We ran DFT-r2SCAN on SnIn3 (P4/mmm, #123) and found that its density is 7.24 g/cm³, its cohesive energy is 2.56 eV/atom and its states at Fermi level is 0.47 per eV per atom. When Co2GeO6 (C2/m, #12) is calculated with DFT-r2SCAN, the density is 5.64 g/cm³ and the cohesive energy is 4.67 eV/atom.